Ca7Al10 in R-3m by DFT (r2SCAN) => Al 3p orbital occupancy per atom 2.7, occupied Al 3p band center relative to the Fermi level -2.52 eV
AgBS2O8 in P4/ncc by DFT (r2SCAN) => O 2p orbital occupancy per atom 4.8, barycentre of the filled part of the O 2p band referenced to the valence band edge E_v -3.67 eV
Rb3FeO3 in C2/m by r²SCAN+U => Rb 4p orbital occupancy per atom 5.9, barycentre of the filled part of the Rb 4p band referenced to the valence band edge E_v -10.80 eV, Fe 3d orbital occupancy per atom 5.8, barycentre of the filled part of the Fe 3d band referenced to the valence band edge E_v -4.84 eV, O 2p orbital occupancy per atom 5.3, barycentre of the filled part of the O 2p band referenced to the valence band edge E_v -1.72 eV
La2ScAu3Al4 in P-4m2 by DFT (r2SCAN) => La 5d orbital occupancy per atom 2.2, occupied La 5d band center relative to the Fermi level -2.02 eV, La 4f orbital occupancy per atom 0.1, occupied La 4f band center relative to the Fermi level -1.54 eV, Sc 3d orbital occupancy per atom 1.8, occupied Sc 3d band center relative to the Fermi level -1.41 eV
Au2AgIn in Pmmn by DFT (r2SCAN) => Au 5d orbital occupancy per atom 9.7, occupied Au 5d band center relative to the Fermi level -4.72 eV, Ag 4d orbital occupancy per atom 9.8, occupied Ag 4d band center relative to the Fermi level -4.89 eV, In 5s orbital occupancy per atom 1.4, occupied In 5s band center relative to the Fermi level -6.14 eV
BiInSn2Te5 in Cmc2_1 by r²SCAN+rVV10 => Bi 6s orbital occupancy per atom 2.0, barycentre of the filled part of the Bi 6s band referenced to the valence band edge E_v -10.59 eV, Bi 6p orbital occupancy per atom 2.6, In 5s orbital occupancy per atom 1.1, barycentre of the filled part of the In 5s band referenced to the valence band edge E_v -5.95 eV, In 5p orbital occupancy per atom 1.8
Eu3Ag2In9 in Immm by DFT (r2SCAN) => Eu 5d orbital occupancy per atom 1.6, occupied Eu 5d band center relative to the Fermi level -2.82 eV, Eu 4f orbital occupancy per atom 6.9, occupied Eu 4f band center relative to the Fermi level -0.41 eV, Ag 4d orbital occupancy per atom 9.8, occupied Ag 4d band center relative to the Fermi level -5.23 eV
K2Li(SCN)3 in Pna2_1 by DFT (r2SCAN) => K 3p orbital occupancy per atom 6.0, barycentre of the filled part of the K 3p band referenced to the valence band edge E_v -12.23 eV, C 2p orbital occupancy per atom 2.1, barycentre of the filled part of the C 2p band referenced to the valence band edge E_v -3.83 eV, N 2p orbital occupancy per atom 3.8, barycentre of the filled part of the N 2p band referenced to the valence band edge E_v -3.08 eV
LaPd2In5 in Immm by DFT (r2SCAN) => In 5s orbital occupancy per atom 1.1, occupied In 5s band center relative to the Fermi level -5.94 eV, In 5p orbital occupancy per atom 2.0, occupied In 5p band center relative to the Fermi level -3.37 eV
CdAl2I8 in C2/m by r²SCAN+rVV10 => Cd 4d orbital occupancy per atom 10, barycentre of the filled part of the Cd 4d band referenced to the valence band edge E_v -7.98 eV, Al 3p orbital occupancy per atom 1.8, I 5p orbital occupancy per atom 5.3, barycentre of the filled part of the I 5p band referenced to the valence band edge E_v -1.50 eV
Li3CmSe3 in R-3 by DFT (r2SCAN) => Cm 6d electron count per atom (filled states) 1.9, Cm 5f electron count per atom (filled states) 7.2, occupied Cm 5f band center relative to the VBM -2.41 eV, Se 4p orbital occupancy per atom 5.0, barycentre of the filled part of the Se 4p band referenced to the valence band edge E_v -1.53 eV
Sc4Pd2AgAu in R-3m by DFT (r2SCAN) => Au 5d orbital occupancy per atom 9.6, occupied Au 5d band center relative to the Fermi level -5.49 eV
ordered Hf0.4Zr0.6 in C2/c by DFT (r2SCAN) => Hf 5d orbital occupancy per atom 3.0, occupied Hf 5d band center relative to the Fermi level -1.63 eV, Zr 4d orbital occupancy per atom 3.1, occupied Zr 4d band center relative to the Fermi level -1.64 eV
SrCdBiI in R-3m by r²SCAN+rVV10 => I 5p orbital occupancy per atom 5.7, barycentre of the filled part of the I 5p band referenced to the valence band edge E_v -3.21 eV
Rb2CuVI6 in C2 by r²SCAN+U+rVV10 => Rb 4p orbital occupancy per atom 6.0, barycentre of the filled part of the Rb 4p band referenced to the valence band edge E_v -10.77 eV, Cu 3d orbital occupancy per atom 9.8, barycentre of the filled part of the Cu 3d band referenced to the valence band edge E_v -1.28 eV, V 3d orbital occupancy per atom 3.6, barycentre of the filled part of the V 3d band referenced to the valence band edge E_v -1.95 eV
ScCoNi in Imma by DFT (r2SCAN) => Sc 3d orbital occupancy per atom 2.0, occupied Sc 3d band center relative to the Fermi level -2.31 eV, Co 3d orbital occupancy per atom 7.8, occupied Co 3d band center relative to the Fermi level -2.32 eV, Ni 3d orbital occupancy per atom 8.8, occupied Ni 3d band center relative to the Fermi level -2.26 eV